Calculated properties

| formula | space group | method | modulus of rigidity [GPa] | modulus of elasticity [GPa] | measured |
|---|---|---|---|---|---|
| Li6Ni2CuN3 | C2/m | DFT (r2SCAN) | 46 | 116 | - |
| CdIn2SnBi4 | I-42m | r2SCAN+rVV10 | 15 | 39 | - |
| monoclinic SrMo$_{5}$O$_{8}$ | P2$_{1}$/c, monoclinic | DFT (r2SCAN) | 96 | 245 | - |
| orthorhombic NaV$_{2}$O$_{4}$ | Cmcm, orthorhombic | DFT (r2SCAN) | 82 | 210 | - |
| ErCoGe | P-62m | DFT (r2SCAN) | 66 | 163 | - |
| trigonal Ti$_{3}$N | P$\bar{3}$1c, trigonal | DFT (r2SCAN) | 91 | 230 | - |
| FeGe2 | I4/mcm | DFT (r2SCAN) | 88 | 212 | - |
| trigonal Mn$_{2}$Ru$_{2}$RhSn | P$\bar{3}$m1, trigonal | DFT (r2SCAN) | 100 | 256 | - |
| cubic Sr$_{2}$CdPb | Fm$\bar{3}$m, cubic | DFT (r2SCAN) | 23 | 55 | - |
| monoclinic silicon(IV) oxide | C2, monoclinic | r2SCAN+rVV10 | 23 | 48 | SiO2 (amorphous, fused quartz): Young's modulus = 73 GPa; SiO2 (amorphous, vitreous): shear modulus = 31 GPa (298 K) |
| monoclinic Sc$_{2}$Br$_{3}$ | C2/m, monoclinic | r2SCAN+rVV10 | 12 | 31 | - |
| cubic TiMn$_{7}$Ni$_{8}$As$_{8}$ | F$\bar{4}$3m, cubic | DFT (r2SCAN) | 52 | 137 | - |